| compound | system | theory | remark | initial-state O 1s core-level binding energy shift relative to the O average in the defect-free film [eV] | initial-state contribution to the O 1s binding energy shift, referenced to the same atom with no defect present [eV] |
|---|---|---|---|---|---|
| amorphous InGaZnO4 with a low mass density of 5.24 g cm⁻³ | O atom (bonded to 2 In, 1 Ga and 1 Zn; 2.41 Å from the defect) at an O vacancy (charge +2; the missing O was bonded to 2 In and 2 Zn; nearest metals In at 2.0 Å, Zn at 2.2 Å, Zn at 2.3 Å, Ga at 3.4 Å and Ga at 3.8 Å) | r2SCAN | not checked against measurements; a learned potential made the glass; includes a lasting rearrangement of the glass; without the cell's charged background, about 0.2 eV higher per unit of positive charge; with the core hole its sign may differ | 0.33 | 0.46 |